Relaxed structures from a DFT study of As substituting for Si at the coincidence interface of C54 TiSi2(001) with N-terminated wurtzite AlN(000-1)

They can include metastable forms and reference structures, such as a clean host or a free molecule. Learned potentials proposed many of the starting structures, and made any amorphous part.

A periodic cell (Al36AsN36Si53Ti27), relaxed in r2SCAN with the first 30 atoms held:
153
Lattice="9.5153 0 0 4.7153 8.2648 0 1.3035 1.5472 25.1302" pbc="T T T"
N 5.257 5.02 20.749
N 11.582 5.033 20.733
N 3.676 2.253 20.753
N 8.428 5.037 20.828
N 9.986 7.765 20.846
N 6.824 7.767 20.883
N 6.841 2.275 20.965
N 10.032 2.282 20.958
N 13.161 7.754 20.977
Al 5.184 3.232 21.401
Al 11.701 3.245 21.384
Al 13.188 5.826 21.388
Al 6.824 5.908 21.403
Al 10.04 5.924 21.361
Al 8.422 8.72 21.412
Al 8.44 3.239 21.493
Al 11.546 8.679 21.51
Al 14.779 8.69 21.547
Si 3.765 4.089 23.588
Si 6.241 5.48 23.874
Si 10.752 5.456 23.879
Si 8.463 9.466 23.87
Ti 6.246 2.646 23.952
Ti 10.914 2.659 24.007
Si 8.569 3.918 23.984
Ti 8.534 6.824 24.014
Ti 13.298 6.858 23.999
Si 6.066 8.249 24.015
Si 11.073 8.272 23.987
Si 13.356 9.537 24.123
Ti 10.829 3.169 0.837
Si 1.384 0.436 0.948
Si 3.632 1.781 0.881
Ti 6.064 3.178 0.945
Si 3.723 4.568 0.935
Ti 8.413 7.301 0.935
Si 6.087 0.431 0.988
Si 8.435 1.773 0.997
Si 8.482 4.568 0.957
Si 6.004 5.918 0.979
Si 10.781 5.908 0.982
Ti 13.187 7.298 1.086
Si 8.492 0.446 3.14
Si 3.733 0.456 3.06
Si 1.279 1.791 3.06
Si 6.034 1.782 3.087
Ti 3.696 3.157 3.061
Ti 8.439 3.18 3.103
Si 10.857 4.527 3.056
Si 6.094 4.562 3.102
Si 3.65 5.868 3.132
Si 8.396 5.919 3.092
Ti 6.038 7.309 3.104
Ti 10.812 7.293 3.1
Ti 2.501 1.096 5.217
Ti 7.255 1.108 5.215
Si 4.907 2.519 5.211
Si 9.667 2.465 5.214
Si 2.452 3.81 5.185
Si 7.213 3.846 5.229
Ti 4.865 5.221 5.247
Ti 9.631 5.206 5.203
Si 7.267 6.614 5.232
Si 12.025 6.619 5.22
Si 9.562 7.97 5.173
Si 4.82 7.957 5.252
Ti 4.823 1.08 7.295
Si 9.59 3.804 7.339
Ti 12.037 5.2 7.314
Si 9.584 6.629 7.279
Si 11.987 7.991 7.321
Ti 9.648 1.082 7.384
Si 2.56 2.536 7.361
Si 7.26 2.466 7.352
Si 4.819 3.778 7.373
Ti 7.217 5.238 7.391
Si 4.849 6.615 7.418
Si 7.157 7.943 7.361
Si 10.767 8.803 9.319
Si 8.502 4.561 9.448
As 10.934 5.8 9.372
Si 3.543 1.626 9.498
Si 8.353 1.763 9.473
Ti 10.742 3.043 9.548
Ti 6.169 3.281 9.524
Ti 8.432 7.259 9.525
Si 6.015 6.031 9.584
Ti 13.136 7.343 9.586
Si 6.05 8.558 9.57
Si 3.801 4.005 10.282
Ti 9.869 5.832 11.543
Ti 11.743 8.926 11.529
Si 9.612 0.84 11.572
Ti 8.461 3.205 11.565
Si 7.311 5.583 11.564
Si 12.619 5.97 11.731
Si 9.065 8.711 11.666
Si 5.381 2.663 11.797
Si 11.409 3.758 11.829
N 6.798 5.942 13.358
N 5.279 8.729 13.371
N 8.433 8.718 13.433
N 2.1 3.237 13.541
N 5.257 3.17 13.529
N 3.652 5.964 13.482
N 8.449 3.188 13.626
N 11.642 8.702 13.619
N 9.976 5.986 13.653
Al 6.84 7.779 13.918
Al 5.243 5.035 13.981
Al 8.417 5.025 14.029
Al 13.216 7.812 14.04
Al 6.901 2.25 14.1
Al 3.661 2.266 14.053
Al 10.019 2.271 14.059
Al 11.555 5.094 14.115
Al 10.049 7.801 14.066
N 3.673 2.269 15.939
N 5.253 5.029 15.892
N 6.826 7.784 15.856
N 13.211 7.788 15.942
N 6.856 2.275 15.987
N 10.039 2.256 15.951
N 8.397 5.031 15.952
N 11.606 5.037 15.989
N 10.003 7.813 15.971
Al 5.274 3.191 16.485
Al 8.44 3.194 16.503
Al 11.604 3.188 16.503
Al 3.685 5.965 16.494
Al 6.834 5.961 16.473
Al 9.983 5.967 16.466
Al 5.261 8.697 16.524
Al 8.402 8.691 16.485
Al 11.603 8.706 16.512
N 5.277 3.187 18.376
N 8.445 3.183 18.427
N 11.598 3.183 18.385
N 6.837 5.964 18.367
N 9.997 5.957 18.364
N 13.193 5.968 18.38
N 8.397 8.688 18.378
N 11.602 8.703 18.437
N 14.758 8.703 18.437
Al 3.681 2.263 18.895
Al 5.26 5.029 18.895
Al 8.425 5.035 18.926
Al 11.591 5.037 18.867
Al 9.996 7.779 18.938
Al 6.856 2.274 18.995
Al 10.032 2.274 19.009
Al 6.827 7.778 18.982
Al 13.178 7.777 19.02

A periodic cell (Al36AsN36Si53Ti27), relaxed in r2SCAN with the first 30 atoms held:
153
Lattice="9.5153 0 0 4.7153 8.2648 0 1.3035 1.5472 25.1302" pbc="T T T"
N 5.257 5.02 20.749
N 11.582 5.033 20.733
N 3.676 2.253 20.753
N 8.428 5.037 20.828
N 9.986 7.765 20.846
N 6.824 7.767 20.883
N 6.841 2.275 20.965
N 10.032 2.282 20.958
N 13.161 7.754 20.977
Al 5.184 3.232 21.401
Al 11.701 3.245 21.384
Al 13.188 5.826 21.388
Al 6.824 5.908 21.403
Al 10.04 5.924 21.361
Al 8.422 8.72 21.412
Al 8.44 3.239 21.493
Al 11.546 8.679 21.51
Al 14.779 8.69 21.547
Si 3.765 4.089 23.588
Si 6.241 5.48 23.874
Si 10.752 5.456 23.879
Si 8.463 9.466 23.87
Ti 6.246 2.646 23.952
Ti 10.914 2.659 24.007
Si 8.569 3.918 23.984
Ti 8.534 6.824 24.014
Ti 13.298 6.858 23.999
Si 6.066 8.249 24.015
Si 11.073 8.272 23.987
Si 13.356 9.537 24.123
Ti 10.843 3.199 0.841
Si 1.398 0.468 0.95
Si 3.647 1.81 0.891
Ti 6.078 3.208 0.946
Si 3.739 4.597 0.941
Ti 8.428 7.332 0.938
Si 6.102 0.458 0.992
Si 8.448 1.806 0.998
Si 8.497 4.597 0.958
Si 6.016 5.947 0.98
Si 10.793 5.938 0.99
Ti 13.202 7.329 1.088
Si 3.752 0.486 3.072
Si 8.501 0.484 3.142
Si 1.291 1.832 3.067
Si 6.048 1.819 3.094
Ti 3.706 3.193 3.077
Ti 8.455 3.216 3.11
Si 6.109 4.598 3.1
Si 10.877 4.563 3.07
Si 3.658 5.904 3.135
Si 8.414 5.955 3.093
Ti 6.053 7.348 3.103
Ti 10.824 7.331 3.115
Ti 2.531 1.163 5.217
Ti 7.279 1.17 5.226
Si 9.695 2.529 5.235
Si 4.941 2.568 5.218
Si 2.478 3.872 5.225
Si 7.24 3.906 5.232
Ti 4.894 5.282 5.243
Ti 9.649 5.273 5.208
Si 7.293 6.671 5.218
Si 12.051 6.673 5.224
Si 4.846 8.031 5.248
Si 9.594 8.034 5.219
Ti 4.837 1.185 7.349
Si 9.643 6.672 7.33
Si 7.262 7.998 7.325
Si 12.008 8.04 7.325
Ti 9.689 1.132 7.425
Si 7.27 2.546 7.358
Si 2.586 2.594 7.381
Si 4.821 3.863 7.378
Si 9.65 3.91 7.359
Ti 7.258 5.302 7.384
Ti 12.067 5.288 7.351
Si 4.923 6.686 7.364
Si 10.762 8.776 9.324
Si 10.839 5.957 9.36
Si 8.306 1.808 9.469
Ti 10.75 3.097 9.527
Ti 6.162 3.331 9.543
Si 8.553 4.627 9.469
Si 6.011 5.982 9.542
Ti 13.218 7.386 9.521
Si 3.8 4.679 9.622
Ti 8.425 7.325 9.552
As 6.106 8.638 9.663
Si 3.742 2.104 9.875
Ti 11.732 8.749 11.529
Si 9.543 0.817 11.621
Ti 8.451 3.196 11.574
Si 7.273 5.556 11.557
Ti 9.834 5.776 11.56
Si 12.524 5.935 11.68
Si 9.055 8.666 11.685
Si 5.535 2.536 11.779
Si 11.382 3.708 11.794
N 3.641 5.915 13.436
N 6.782 5.906 13.353
N 5.273 8.691 13.372
N 8.434 8.685 13.432
N 5.246 3.116 13.478
N 2.102 3.195 13.513
N 8.439 3.156 13.633
N 9.955 5.942 13.67
N 11.641 8.632 13.652
Al 5.224 4.984 13.948
Al 6.835 7.745 13.915
Al 3.661 2.234 14.042
Al 8.397 4.988 14.04
Al 13.214 7.747 14.039
Al 6.899 2.188 14.081
Al 10.017 2.243 14.051
Al 11.547 5.053 14.092
Al 10.045 7.755 14.079
N 3.67 2.244 15.929
N 10.037 2.229 15.945
N 5.246 4.994 15.87
N 6.824 7.757 15.851
N 13.215 7.75 15.942
N 6.849 2.244 15.975
N 8.385 5.001 15.958
N 11.603 5.007 15.975
N 9.994 7.783 15.979
Al 2.086 3.163 16.497
Al 5.273 3.163 16.477
Al 8.432 3.165 16.496
Al 3.682 5.93 16.488
Al 6.822 5.933 16.466
Al 9.979 5.936 16.459
Al 5.258 8.671 16.519
Al 8.398 8.667 16.485
Al 11.601 8.675 16.5
N 5.276 3.171 18.372
N 8.442 3.166 18.423
N 11.596 3.167 18.381
N 6.831 5.949 18.363
N 9.995 5.939 18.361
N 13.19 5.948 18.375
N 8.394 8.675 18.378
N 11.601 8.686 18.431
N 14.756 8.688 18.434
Al 3.68 2.25 18.894
Al 5.258 5.014 18.895
Al 8.422 5.02 18.921
Al 11.588 5.022 18.866
Al 9.994 7.764 18.933
Al 6.854 2.258 18.991
Al 10.029 2.26 19.006
Al 6.824 7.765 18.98
Al 13.176 7.761 19.014

A periodic cell (Al36AsN36Si53Ti27), relaxed in r2SCAN with the first 30 atoms held:
153
Lattice="9.5153 0 0 4.7153 8.2648 0 1.3035 1.5472 25.1302" pbc="T T T"
N 5.257 5.02 20.749
N 11.582 5.033 20.733
N 3.676 2.253 20.753
N 8.428 5.037 20.828
N 9.986 7.765 20.846
N 6.824 7.767 20.883
N 6.841 2.275 20.965
N 10.032 2.282 20.958
N 13.161 7.754 20.977
Al 5.184 3.232 21.401
Al 11.701 3.245 21.384
Al 13.188 5.826 21.388
Al 6.824 5.908 21.403
Al 10.04 5.924 21.361
Al 8.422 8.72 21.412
Al 8.44 3.239 21.493
Al 11.546 8.679 21.51
Al 14.779 8.69 21.547
Si 3.765 4.089 23.588
Si 6.241 5.48 23.874
Si 10.752 5.456 23.879
Si 8.463 9.466 23.87
Ti 6.246 2.646 23.952
Ti 10.914 2.659 24.007
Si 8.569 3.918 23.984
Ti 8.534 6.824 24.014
Ti 13.298 6.858 23.999
Si 6.066 8.249 24.015
Si 11.073 8.272 23.987
Si 13.356 9.537 24.123
Ti 10.826 3.169 0.839
Si 3.629 1.779 0.888
Ti 6.061 3.176 0.949
Si 3.719 4.566 0.942
Ti 8.41 7.301 0.937
Si 1.383 0.437 0.95
Si 6.085 0.427 0.994
Si 8.432 1.775 0.997
Si 8.479 4.567 0.959
Si 5.999 5.916 0.979
Si 10.775 5.908 0.987
Ti 13.184 7.297 1.089
Si 8.47 0.448 3.14
Si 3.73 0.45 3.069
Si 1.266 1.794 3.06
Si 6.022 1.781 3.096
Ti 3.684 3.157 3.075
Ti 8.427 3.181 3.109
Si 10.85 4.527 3.065
Si 6.082 4.559 3.107
Si 3.636 5.87 3.138
Si 8.384 5.919 3.095
Ti 6.029 7.309 3.103
Ti 10.8 7.291 3.114
Ti 2.488 1.095 5.215
Ti 7.242 1.106 5.228
Si 4.897 2.503 5.225
Si 9.655 2.471 5.22
Si 2.434 3.81 5.21
Si 7.201 3.848 5.245
Ti 4.851 5.215 5.247
Ti 9.612 5.208 5.205
Si 7.253 6.614 5.234
Si 12.007 6.604 5.239
Si 4.806 7.974 5.232
Si 9.549 7.962 5.204
Ti 4.817 1.085 7.337
Si 9.613 3.835 7.35
Si 9.595 6.6 7.315
Si 4.817 6.655 7.339
Si 11.957 7.97 7.341
Ti 9.623 1.082 7.386
Si 2.545 2.51 7.37
Si 7.235 2.47 7.366
Si 4.786 3.769 7.376
Ti 7.19 5.25 7.42
Ti 12.05 5.186 7.363
Si 7.156 7.966 7.351
Si 10.832 5.871 9.332
Si 10.749 8.689 9.352
Si 8.322 1.756 9.471
Ti 6.126 3.303 9.516
Si 8.569 4.576 9.465
Ti 8.372 7.261 9.514
Si 3.559 1.683 9.586
Ti 10.71 3.066 9.551
As 5.967 6.013 9.643
Ti 13.161 7.326 9.564
Si 6.067 8.67 9.552
Si 3.63 4.24 9.93
Ti 9.863 5.904 11.54
Ti 11.766 8.873 11.55
Si 9.618 0.824 11.565
Ti 8.408 3.174 11.576
Si 7.345 5.574 11.602
Si 12.568 5.972 11.698
Si 9.097 8.704 11.671
Si 5.538 2.64 11.796
Si 11.36 3.812 11.789
N 6.804 5.941 13.357
N 3.656 5.957 13.447
N 5.296 8.727 13.362
N 8.447 8.729 13.427
N 2.114 3.247 13.494
N 5.258 3.171 13.501
N 8.467 3.188 13.632
N 11.663 8.675 13.648
N 9.976 5.987 13.678
Al 6.856 7.785 13.913
Al 3.668 2.277 14.036
Al 10.04 2.274 14.044
Al 5.241 5.029 13.964
Al 8.431 5.019 14.044
Al 13.236 7.795 14.039
Al 6.916 2.231 14.079
Al 11.562 5.093 14.1
Al 10.06 7.8 14.072
N 3.679 2.273 15.925
N 10.053 2.255 15.941
N 5.259 5.027 15.879
N 6.837 7.783 15.85
N 13.228 7.78 15.942
N 6.862 2.274 15.974
N 8.401 5.028 15.959
N 11.616 5.035 15.98
N 10.007 7.815 15.977
Al 2.097 3.189 16.499
Al 5.283 3.189 16.475
Al 8.447 3.189 16.495
Al 3.693 5.959 16.492
Al 6.837 5.959 16.469
Al 9.991 5.966 16.458
Al 5.272 8.697 16.519
Al 8.41 8.695 16.481
Al 11.613 8.704 16.5
N 5.282 3.186 18.37
N 8.45 3.18 18.422
N 11.603 3.183 18.383
N 6.839 5.963 18.365
N 10.002 5.956 18.36
N 13.197 5.965 18.378
N 8.401 8.69 18.376
N 11.608 8.702 18.432
N 14.763 8.703 18.434
Al 3.685 2.264 18.894
Al 5.264 5.028 18.894
Al 8.429 5.034 18.921
Al 11.594 5.036 18.866
Al 10 7.779 18.933
Al 6.861 2.272 18.991
Al 10.035 2.273 19.007
Al 6.831 7.778 18.98
Al 13.182 7.776 19.015

A periodic cell (Al36AsN36Si53Ti27), relaxed in r2SCAN with the first 30 atoms held:
153
Lattice="9.5153 0 0 4.7153 8.2648 0 1.3035 1.5472 25.1302" pbc="T T T"
N 5.257 5.02 20.749
N 11.582 5.033 20.733
N 3.676 2.253 20.753
N 8.428 5.037 20.828
N 9.986 7.765 20.846
N 6.824 7.767 20.883
N 6.841 2.275 20.965
N 10.032 2.282 20.958
N 13.161 7.754 20.977
Al 5.184 3.232 21.401
Al 11.701 3.245 21.384
Al 13.188 5.826 21.388
Al 6.824 5.908 21.403
Al 10.04 5.924 21.361
Al 8.422 8.72 21.412
Al 8.44 3.239 21.493
Al 11.546 8.679 21.51
Al 14.779 8.69 21.547
Si 3.765 4.089 23.588
Si 6.241 5.48 23.874
Si 10.752 5.456 23.879
Si 8.463 9.466 23.87
Ti 6.246 2.646 23.952
Ti 10.914 2.659 24.007
Si 8.569 3.918 23.984
Ti 8.534 6.824 24.014
Ti 13.298 6.858 23.999
Si 6.066 8.249 24.015
Si 11.073 8.272 23.987
Si 13.356 9.537 24.123
Ti 10.838 3.189 0.84
Si 3.642 1.8 0.89
Ti 6.074 3.199 0.947
Si 3.733 4.586 0.939
Ti 8.423 7.323 0.938
Si 1.393 0.458 0.951
Si 6.098 0.45 0.992
Si 8.443 1.796 0.999
Si 8.492 4.591 0.959
Si 6.012 5.94 0.98
Si 10.788 5.929 0.989
Ti 13.197 7.321 1.088
Si 3.745 0.478 3.074
Si 8.493 0.472 3.145
Si 1.286 1.818 3.066
Si 6.041 1.808 3.096
Ti 3.701 3.182 3.075
Ti 8.447 3.207 3.107
Si 6.101 4.589 3.102
Si 10.872 4.55 3.065
Si 3.659 5.891 3.131
Si 8.399 5.947 3.096
Ti 6.047 7.337 3.106
Ti 10.815 7.32 3.113
Ti 2.517 1.141 5.224
Ti 7.268 1.152 5.232
Si 9.686 2.514 5.222
Si 4.928 2.551 5.223
Si 2.469 3.846 5.221
Si 7.229 3.895 5.229
Ti 4.885 5.263 5.247
Ti 9.639 5.255 5.201
Si 12.036 6.632 5.207
Si 7.286 6.671 5.236
Si 4.835 8.007 5.249
Si 9.577 8.014 5.219
Si 7.299 2.556 7.349
Ti 12.073 5.26 7.347
Si 9.622 6.631 7.311
Si 12.054 7.981 7.287
Ti 9.671 1.125 7.392
Ti 4.843 1.161 7.36
Si 2.572 2.563 7.387
Si 4.82 3.84 7.386
Si 9.637 3.892 7.353
Ti 7.239 5.287 7.386
Si 4.921 6.672 7.383
Si 7.219 8.014 7.393
Si 10.823 5.843 9.344
As 10.752 8.762 9.354
Si 8.398 1.822 9.456
Ti 10.732 3.098 9.543
Ti 6.156 3.33 9.534
Si 8.535 4.619 9.474
Ti 13.181 7.369 9.535
Si 6.03 6.071 9.559
Ti 8.456 7.309 9.556
Si 6.084 8.616 9.586
Si 3.806 4.625 9.652
Si 3.537 1.957 9.843
Ti 11.755 8.837 11.54
Si 9.597 0.812 11.571
Ti 8.423 3.179 11.574
Si 7.275 5.551 11.562
Ti 9.839 5.758 11.555
Si 12.536 5.931 11.677
Si 9.037 8.698 11.706
Si 5.508 2.593 11.784
Si 11.417 3.716 11.787
N 3.644 5.929 13.434
N 6.787 5.917 13.358
N 5.278 8.7 13.367
N 8.436 8.698 13.444
N 5.246 3.137 13.493
N 2.107 3.203 13.512
N 8.447 3.164 13.631
N 11.642 8.642 13.631
N 9.959 5.953 13.659
Al 6.833 7.754 13.918
Al 10.021 2.247 14.045
Al 5.227 5.002 13.955
Al 8.401 4.997 14.039
Al 13.221 7.763 14.031
Al 3.662 2.248 14.051
Al 6.9 2.202 14.075
Al 11.551 5.061 14.088
Al 10.049 7.761 14.081
N 10.04 2.235 15.942
N 3.673 2.251 15.934
N 5.248 5.005 15.874
N 6.826 7.764 15.853
N 13.215 7.76 15.936
N 6.852 2.249 15.971
N 8.389 5.009 15.956
N 11.605 5.014 15.971
N 9.998 7.789 15.977
Al 2.087 3.17 16.498
Al 5.276 3.17 16.478
Al 8.435 3.17 16.493
Al 3.682 5.939 16.487
Al 6.826 5.94 16.468
Al 9.982 5.942 16.461
Al 5.26 8.678 16.518
Al 8.4 8.673 16.485
Al 11.604 8.683 16.503
N 5.278 3.175 18.371
N 8.443 3.17 18.421
N 11.597 3.172 18.381
N 9.997 5.943 18.361
N 6.833 5.952 18.364
N 13.191 5.953 18.374
N 8.396 8.678 18.378
N 11.602 8.69 18.432
N 14.756 8.692 18.433
Al 3.681 2.254 18.894
Al 5.259 5.018 18.894
Al 8.423 5.023 18.922
Al 11.589 5.026 18.867
Al 9.996 7.768 18.935
Al 6.856 2.262 18.993
Al 10.03 2.264 19.006
Al 6.825 7.768 18.981
Al 13.177 7.765 19.016

A periodic cell (Al36AsN36Si53Ti27), relaxed in r2SCAN with the first 30 atoms held:
153
Lattice="9.5153 0 0 4.7153 8.2648 0 1.3035 1.5472 25.1302" pbc="T T T"
N 5.257 5.02 20.749
N 11.582 5.033 20.733
N 3.676 2.253 20.753
N 8.428 5.037 20.828
N 9.986 7.765 20.846
N 6.824 7.767 20.883
N 6.841 2.275 20.965
N 10.032 2.282 20.958
N 13.161 7.754 20.977
Al 5.184 3.232 21.401
Al 11.701 3.245 21.384
Al 13.188 5.826 21.388
Al 6.824 5.908 21.403
Al 10.04 5.924 21.361
Al 8.422 8.72 21.412
Al 8.44 3.239 21.493
Al 11.546 8.679 21.51
Al 14.779 8.69 21.547
Si 3.765 4.089 23.588
Si 6.241 5.48 23.874
Si 10.752 5.456 23.879
Si 8.463 9.466 23.87
Ti 6.246 2.646 23.952
Ti 10.914 2.659 24.007
Si 8.569 3.918 23.984
Ti 8.534 6.824 24.014
Ti 13.298 6.858 23.999
Si 6.066 8.249 24.015
Si 11.073 8.272 23.987
Si 13.356 9.537 24.123
Ti 10.845 3.204 0.842
Si 1.4 0.473 0.95
Si 3.65 1.816 0.89
Ti 6.082 3.215 0.946
Si 3.741 4.603 0.94
Ti 8.43 7.338 0.936
Si 6.105 0.463 0.991
Si 8.451 1.812 0.998
Si 8.498 4.605 0.958
Si 10.794 5.944 0.99
Si 6.017 5.954 0.981
Ti 13.204 7.335 1.087
Si 3.754 0.495 3.068
Si 8.505 0.492 3.14
Si 1.294 1.839 3.067
Si 6.055 1.826 3.089
Ti 3.708 3.202 3.075
Ti 8.457 3.225 3.107
Si 6.112 4.606 3.102
Si 10.879 4.57 3.069
Si 3.662 5.913 3.138
Si 8.411 5.965 3.096
Ti 10.828 7.336 3.117
Ti 6.057 7.355 3.105
Ti 2.538 1.177 5.219
Ti 7.285 1.182 5.224
Si 9.701 2.549 5.226
Si 4.944 2.57 5.206
Si 2.483 3.891 5.229
Si 7.248 3.916 5.235
Ti 4.898 5.295 5.244
Ti 9.65 5.285 5.205
Si 7.299 6.695 5.231
Si 12.053 6.678 5.236
Si 4.852 8.044 5.241
Si 9.598 8.051 5.209
Ti 4.847 1.189 7.34
Si 4.866 3.843 7.334
Si 9.618 6.696 7.306
Si 12.012 8.058 7.325
Ti 9.681 1.159 7.389
Si 2.588 2.596 7.378
Si 7.294 2.557 7.372
Si 9.659 3.921 7.358
Ti 7.257 5.312 7.385
Ti 12.097 5.293 7.391
Si 4.941 6.725 7.36
Si 7.221 8.045 7.38
Si 10.775 6.046 9.338
Si 10.774 8.808 9.324
Si 8.357 1.789 9.471
Ti 10.774 3.117 9.537
Si 8.562 4.637 9.472
Si 6.085 6.131 9.539
Ti 8.457 7.327 9.549
Ti 13.212 7.382 9.506
Ti 6.161 3.374 9.555
Si 6.082 8.645 9.582
As 3.822 4.677 9.704
Si 3.567 1.759 9.793
Ti 11.743 8.732 11.529
Si 9.594 0.805 11.582
Ti 8.444 3.194 11.567
Si 7.275 5.546 11.558
Ti 9.847 5.78 11.576
Si 12.481 5.995 11.719
Si 9.094 8.617 11.706
Si 5.523 2.516 11.756
Si 11.318 3.694 11.819
N 3.638 5.91 13.437
N 6.783 5.902 13.355
N 5.275 8.685 13.372
N 8.439 8.672 13.434
N 5.24 3.106 13.465
N 2.096 3.183 13.521
N 8.434 3.149 13.63
N 9.953 5.932 13.692
N 11.648 8.628 13.659
Al 5.225 4.974 13.942
Al 6.835 7.738 13.916
Al 3.661 2.224 14.038
Al 8.394 4.979 14.045
Al 13.223 7.75 14.043
Al 6.892 2.184 14.075
Al 10.006 2.229 14.055
Al 11.543 5.039 14.101
Al 10.053 7.745 14.086
N 3.669 2.238 15.927
N 10.033 2.223 15.948
N 5.245 4.989 15.866
N 13.217 7.745 15.945
N 6.824 7.752 15.853
N 6.846 2.24 15.973
N 8.382 4.994 15.962
N 11.605 5 15.98
N 9.995 7.779 15.984
Al 2.085 3.156 16.498
Al 5.271 3.158 16.476
Al 8.428 3.159 16.498
Al 3.682 5.925 16.489
Al 6.821 5.928 16.466
Al 9.977 5.93 16.458
Al 5.259 8.665 16.521
Al 8.399 8.662 16.485
Al 11.602 8.672 16.5
N 5.275 3.169 18.371
N 8.441 3.163 18.425
N 11.596 3.163 18.382
N 6.83 5.946 18.364
N 9.995 5.936 18.361
N 13.19 5.945 18.376
N 8.394 8.672 18.378
N 11.602 8.684 18.432
N 14.756 8.685 18.436
Al 3.679 2.248 18.894
Al 5.257 5.012 18.895
Al 8.421 5.018 18.921
Al 11.587 5.019 18.865
Al 9.995 7.762 18.932
Al 6.854 2.255 18.991
Al 10.028 2.257 19.006
Al 6.824 7.762 18.981
Al 13.176 7.759 19.014

A periodic cell (Al36AsN36Si53Ti27), relaxed in r2SCAN with the first 30 atoms held:
153
Lattice="9.5153 0 0 4.7153 8.2648 0 1.3035 1.5472 25.1302" pbc="T T T"
N 5.257 5.02 20.749
N 11.582 5.033 20.733
N 3.676 2.253 20.753
N 8.428 5.037 20.828
N 9.986 7.765 20.846
N 6.824 7.767 20.883
N 6.841 2.275 20.965
N 10.032 2.282 20.958
N 13.161 7.754 20.977
Al 5.184 3.232 21.401
Al 11.701 3.245 21.384
Al 13.188 5.826 21.388
Al 6.824 5.908 21.403
Al 10.04 5.924 21.361
Al 8.422 8.72 21.412
Al 8.44 3.239 21.493
Al 11.546 8.679 21.51
Al 14.779 8.69 21.547
Si 3.765 4.089 23.588
Si 6.241 5.48 23.874
Si 10.752 5.456 23.879
Si 8.463 9.466 23.87
Ti 6.246 2.646 23.952
Ti 10.914 2.659 24.007
Si 8.569 3.918 23.984
Ti 8.534 6.824 24.014
Ti 13.298 6.858 23.999
Si 6.066 8.249 24.015
Si 11.073 8.272 23.987
Si 13.356 9.537 24.123
Ti 10.821 3.16 0.839
Si 3.624 1.77 0.886
Ti 6.055 3.166 0.949
Si 3.714 4.557 0.941
Ti 8.405 7.291 0.937
Si 1.378 0.428 0.952
Si 6.081 0.417 0.994
Si 8.427 1.763 0.998
Si 8.474 4.558 0.959
Si 5.994 5.906 0.98
Si 10.771 5.9 0.986
Ti 13.179 7.287 1.087
Si 3.722 0.438 3.072
Si 8.47 0.433 3.144
Si 1.26 1.782 3.063
Si 6.017 1.769 3.098
Ti 3.679 3.143 3.073
Ti 8.42 3.168 3.107
Si 6.076 4.548 3.107
Si 10.84 4.515 3.06
Si 3.631 5.855 3.133
Si 8.377 5.906 3.093
Ti 6.021 7.298 3.105
Ti 10.791 7.282 3.116
Ti 2.478 1.076 5.217
Ti 7.236 1.087 5.227
Si 4.886 2.478 5.232
Si 9.643 2.455 5.224
Si 2.427 3.801 5.197
Si 7.189 3.821 5.237
Ti 4.838 5.195 5.247
Ti 9.601 5.189 5.203
Si 7.242 6.594 5.228
Si 11.996 6.581 5.227
Si 4.794 7.944 5.246
Si 9.542 7.952 5.215
Si 2.496 2.522 7.332
Ti 12.036 5.175 7.347
Si 9.583 6.575 7.312
Si 7.129 7.915 7.347
Si 11.979 7.938 7.321
Ti 4.785 1.07 7.376
Ti 9.616 1.066 7.388
Si 7.222 2.453 7.367
Si 4.78 3.767 7.374
Si 9.583 3.816 7.363
Ti 7.192 5.217 7.385
Si 4.852 6.602 7.395
Si 10.817 5.83 9.323
Si 10.803 8.58 9.341
Si 8.309 1.738 9.475
Ti 6.096 3.283 9.528
Si 8.518 4.592 9.467
Ti 8.374 7.264 9.497
As 3.538 1.7 9.65
Ti 10.707 3.029 9.567
Si 5.993 5.997 9.572
Ti 13.127 7.312 9.567
Si 5.989 8.512 9.551
Si 3.784 4.592 9.853
Ti 9.864 5.944 11.534
Si 9.621 0.836 11.566
Ti 8.405 3.169 11.565
Si 7.309 5.588 11.567
Ti 11.755 8.872 11.572
Si 12.534 6.046 11.73
Si 9.132 8.663 11.705
Si 5.579 2.65 11.815
Si 11.407 3.85 11.754
N 6.808 5.95 13.358
N 5.3 8.736 13.364
N 8.451 8.74 13.427
N 5.264 3.184 13.508
N 2.126 3.265 13.475
N 3.655 5.977 13.456
N 8.474 3.202 13.625
N 9.975 5.992 13.681
N 11.671 8.689 13.67
Al 6.858 7.79 13.913
Al 3.671 2.291 14.035
Al 10.05 2.29 14.032
Al 5.243 5.045 13.963
Al 8.426 5.031 14.038
Al 6.926 2.245 14.086
Al 11.561 5.098 14.102
Al 10.072 7.802 14.081
Al 13.245 7.811 14.053
N 3.682 2.281 15.924
N 10.059 2.264 15.934
N 5.26 5.036 15.88
N 6.84 7.791 15.851
N 6.867 2.284 15.979
N 8.401 5.034 15.958
N 11.618 5.041 15.981
N 10.01 7.821 15.982
N 13.233 7.788 15.952
Al 2.1 3.196 16.499
Al 5.286 3.197 16.475
Al 8.452 3.197 16.495
Al 3.695 5.966 16.494
Al 6.839 5.966 16.469
Al 9.992 5.971 16.459
Al 5.277 8.707 16.519
Al 8.412 8.702 16.482
Al 11.617 8.713 16.501
N 5.283 3.19 18.371
N 8.453 3.184 18.423
N 11.605 3.186 18.383
N 6.84 5.967 18.366
N 10.003 5.959 18.361
N 13.198 5.969 18.38
N 8.402 8.694 18.376
N 11.61 8.706 18.433
N 14.766 8.709 18.435
Al 3.687 2.267 18.894
Al 5.265 5.032 18.894
Al 8.43 5.037 18.921
Al 11.595 5.04 18.866
Al 10.002 7.782 18.932
Al 6.862 2.276 18.989
Al 10.037 2.277 19.008
Al 6.832 7.782 18.98
Al 13.184 7.78 19.014
